Computed values

We ran HSE06 ΔSCF on r2SCAN geometries on the Ga_Al defect in corundum (Al2O3) (charge 0, atom: Al with 6 O at 1.85 to 1.97 Å, 3.5 Å from the defect) (remark: such values missed their lab check, which had only other elements) and found that its core-level Al 2p binding-energy shift (relative to the perfect crystal) is -0.04 eV. We ran r2SCAN ΔSCF on S on N's site next to interstitial N in wurtzite AlN (P63mc) (charge 0, atom: Al with 4 N at 1.86 to 2.31 Å and 1 S at 2.14 Å, 2.1 Å from the defect) (remark: such values missed their lab check, which had only other elements) and found that its core-level Al 2p binding-energy shift (relative to the perfect crystal) is 0.17 eV, its initial-state part of the Al 2p shift (relative to the perfect crystal) is 0.33 eV and its final-state (screening) part of the Al 2p shift (relative to the perfect crystal) is -0.16 eV. We ran PBEsol ΔSCF on HSE06 geometries on an Al atom (bonded to 4 O at 1.78 to 1.92 Å; 2.1 Å from the defect's centre; 0.1 Å into the amorphous Al2O3 from the interface) at an O vacancy (charge +2; 0.6 Å into the amorphous ZrO2 from the interface) in a stack of all-amorphous ZrO2-on-Al2O3 stack (remark: atoms' shifts narrowly missed their lab check; one small model of the interface; includes a wider rearrangement of the stack; the frozen core made Al's shifts 12% off in test molecules) and found that its core-level Al 2p binding-energy shift (relative to the same atom without the defect) is 0.79 eV, its initial-state part of the Al 2p shift (relative to the same atom without the defect) is 0.76 eV and its final-state (screening) part of the Al 2p shift (relative to the same atom without the defect) is 0.03 eV. When an Al atom (bonded to 5 O at 1.77 to 1.96 Å; 1.8 Å into the amorphous Al2O3 from the interface) in a stack of all-amorphous Al2O3-on-InGaZn4O7 stack is calculated with PBEsol ΔSCF on HSE06 geometries (remark: atoms' shifts narrowly missed their lab check; one small model of the interface; the frozen core made Al's shifts 12% off in test molecules), the core-level Al 2p binding-energy shift (relative to the mean line inside the amorphous Al2O3) is -0.06 eV, the initial-state part of the Al 2p shift (relative to the mean line inside the amorphous Al2O3) is 0.13 eV and the final-state (screening) part of the Al 2p shift (relative to the mean line inside the amorphous Al2O3) is -0.19 eV. When an Al atom (bonded to 4 O at 1.71 to 1.86 Å; 2.3 Å from the defect's centre; 2.8 Å into the amorphous Al2O3 from the interface) at interstitial H (charge +1; 4.0 Å into the amorphous Al2O3 from the interface) in a stack of all-amorphous Al2O3-on-SiO2 stack is calculated with HSE06 ΔSCF (remark: atoms' shifts narrowly missed their lab check; one small model of the interface; the frozen core made Al's shifts 12% off in test molecules), the core-level Al 2p binding-energy shift (relative to the mean line inside the amorphous Al2O3 without the defect) is 1.44 eV. When an Al atom (bonded to 4 O at 1.76 to 1.85 Å; 4.3 Å into the amorphous Al2O3 from the interface) in a stack of amorphous-Al2O3/bixbyite-In2O3(001) stack is calculated with HSE06 ΔSCF (remark: atoms' shifts narrowly missed their lab check; one small model of the interface; the frozen core made Al's shifts 12% off in test molecules), the core-level Al 2p binding-energy shift (relative to the mean line inside the amorphous Al2O3) is 0.39 eV. When an Al atom (bonded to 4 O at 1.69 to 1.99 Å; 3.2 Å from the defect's centre; 1.2 Å into the amorphous Al2O3 from the interface) at an O vacancy with added 2 H (charge +4; 0.3 Å into the amorphous In3GaZn2O8 from the interface) in a stack of all-amorphous Al2O3-on-In3GaZn2O8 stack is calculated with PBEsol ΔSCF on HSE06 geometries (remark: atoms' shifts narrowly missed their lab check; one small model of the interface; includes a wider rearrangement of the stack; the passivant doesn't stay bonded at the defect; a lower structure may be missing; the frozen core made Al's shifts 12% off in test molecules), the core-level Al 2p binding-energy shift (relative to the same atom without the defect) is 1.41 eV, the initial-state part of the Al 2p shift (relative to the same atom without the defect) is 1.34 eV and the final-state (screening) part of the Al 2p shift (relative to the same atom without the defect) is 0.07 eV. We ran r2SCAN ΔSCF on an Al atom (bonded to 12 Ti at 2.84 to 3.14 Å; 4.1 Å into the electrode from the electrode's outer plane) in a stack of amorphous HfO2 sandwiched between Ti3AlC(001) electrodes (remark: atoms' shifts narrowly missed their lab check; one small model of the interface; the stack's own moments are left out; the frozen core made Al's shifts 12% off in test molecules) and found that its core-level Al 2p binding-energy shift (relative to the mean line inside the electrode) is 0.00 eV. We ran PBEsol ΔSCF on r2SCAN geometries on a nearest-neighbor F_O–Al_Ga pair in monoclinic Ga2O3 (charge +1, on the Ga site with 6 O at 1.94 to 2.07 Å and the O site with 3 Ga at 1.84 to 1.94 Å, atom: Al with 5 O at 1.85 to 1.98 Å and 1 F at 2.02 Å, part of the defect) (remark: such values missed their lab check, which had only other elements) and found that its core-level Al 2p binding-energy shift (relative to Al on Ga's site at charge 0) is 0.74 eV. We ran LAK ΔSCF on r2SCAN geometries on an Al atom (bonded to 4 O at 1.77 to 1.82 Å; 2.1 Å from the defect's centre; 2.5 Å into the amorphous Al2O3 from the electrode's outer plane) at an O vacancy (3.9 Å into the amorphous Al2O3 from the electrode's outer plane) in a stack of amorphous Al2O3 between Mo(110) electrodes with 6.2 more O per nm² (remark: atoms' shifts narrowly missed their lab check; one small model of the interface; the stack has a lower, rebuilt form; includes a wider rearrangement of the stack; the frozen core made Al's shifts 12% off in test molecules) and found that its core-level Al 2p binding-energy shift (relative to the same atom without the defect) is 0.25 eV. We ran HSE06 ΔSCF on an Al atom (bonded to 6 O at 1.88 to 2.15 Å; 4.5 Å into the amorphous Al2O3 from the interface) in a stack of (100)-oriented orthorhombic HfO2 on amorphous Al2O3 (remark: atoms' shifts narrowly missed their lab check; one small model of the interface; the frozen core made Al's shifts 12% off in test molecules) and found that its core-level Al 2p binding-energy shift (relative to the mean line inside the amorphous Al2O3) is 0.51 eV. When an Al atom (bonded to 4 N at 1.89 to 1.91 Å; 3.4 Å from the defect's centre; 4.2 Å into the Al0.25Ga0.75N from the interface at the Ga face (0001) of GaN) at interstitial H (charge +1; 5.4 Å into the Al0.25Ga0.75N from the interface at the Ga face (0001) of GaN) in a stack of Al0.25Ga0.75N/GaN(0001) with the Al0.25Ga0.75N coherently strained to the substrate is calculated with r2SCAN ΔSCF on HSE06 geometries (remark: atoms' shifts narrowly missed their lab check; one small model of the interface; the alloy is an ordered stand-in; the frozen core made Al's shifts 12% off in test molecules), the core-level Al 2p binding-energy shift (relative to the same atom without the defect) is 0.36 eV.